| formula | method | remark | result |
|---|---|---|---|
| gas-phase reaction [GaMe2(OtBu)]2 → 2 GaMe2(OtBu) | ωB97M-V//PBE0-D3(BJ) | not checked against measurements | enthalpy of dissociation at 298 K 204.1 kJ/mol; free energy change ΔG for the reaction at 298 K, 1 bar 133 kJ/mol; free energy change ΔG for the reaction at 500 K, 1 bar 87 kJ/mol; free energy change ΔG for the reaction at 700 K, 1 bar 42 kJ/mol |
| gas-phase reaction [AlCl2(OAc)]2 → 2 AlCl2(OAc) | ωB97M-V//PBE0-D3(BJ) | not checked against measurements | enthalpy of dissociation at 298 K 151.3 kJ/mol; free energy change ΔG for the reaction at 298 K, 1 bar 93 kJ/mol; free energy change ΔG for the reaction at 500 K, 1 bar 51 kJ/mol; free energy change ΔG for the reaction at 700 K, 1 bar 9 kJ/mol |
| gas-phase reaction Mo2O4I4 → 2 MoO2I2 | PBE0-D3(BJ) | not checked against measurements | ΔH_diss(298 K) 29.9 kJ/mol; reaction entropy ΔS at T = 298 K and p = 1 bar 180 J/(mol K) |
| gas-phase reaction Al2(CH3CH(CH2)CH3)6 → 2 Al(CH3CH(CH2)CH3)3 | ωB97M-V//PBE0-D3(BJ) | not checked against measurements | ΔH_diss(298 K) 77.3 kJ/mol |
| gas-phase reaction [In(NMe2)]2 → 2 In(NMe2) | PBE0-D3(BJ) | not checked against measurements | enthalpy of dissociation at 298 K 109.1 kJ/mol; reaction entropy ΔS_r (298 K, 1 bar) 170 J/(mol K) |
| the gas-phase reaction [W(OH)5]2 → 2 W(OH)5 | PBE0-D3(BJ) | not checked against measurements; a ground state's spin is unsure | enthalpy of dissociation at 298 K 92.4 kJ/mol; reaction entropy ΔS_r (298 K, 1 bar) 215 J/(mol K) |
| gas-phase reaction [Ca(OiPr)2]2 → 2 Ca(OiPr)2 | ωB97M(2)//PBE0-D3(BJ) | not checked against measurements | enthalpy of dissociation at 298 K 251.0 kJ/mol |
| gas-phase reaction [ScEt3]2 → 2 ScEt3 | ωB97M-V//PBE0-D3(BJ) | not checked against measurements | enthalpy of dissociation at 298 K 191.1 kJ/mol; free energy change ΔG for the reaction at 298 K, 1 bar 132 kJ/mol; free energy change ΔG for the reaction at 500 K, 1 bar 90 kJ/mol; free energy change ΔG for the reaction at 700 K, 1 bar 50 kJ/mol |
| gas-phase reaction [BMe2(NH2)]2 → 2 BMe2(NH2) | PBE0-D3(BJ) | not checked against measurements | enthalpy of dissociation at 298 K 53.8 kJ/mol; reaction entropy ΔS_r (298 K, 1 bar) 218 J/(mol K) |
| gas-phase reaction [TaI5]2 → 2 TaI5 | ωB97M-V//PBE0-D3(BJ) | not checked against measurements | enthalpy of dissociation at 298 K 68.0 kJ/mol; free energy change ΔG for the reaction at 298 K, 1 bar 7 kJ/mol; free energy change ΔG for the reaction at 500 K, 1 bar -39 kJ/mol; free energy change ΔG for the reaction at 700 K, 1 bar -85 kJ/mol |
| gas-phase reaction [AlH2(SH)]2 → 2 AlH2(SH) | r2SCAN-D4//PBE0-D3(BJ) | not checked against measurements | enthalpy of dissociation at 298 K 162.8 kJ/mol |
| gas-phase reaction [AlBr3]2 → 2 AlBr3 | r2SCAN-D4//PBE0-D3(BJ) | - | enthalpy of dissociation at 298 K 114.0 kJ/mol |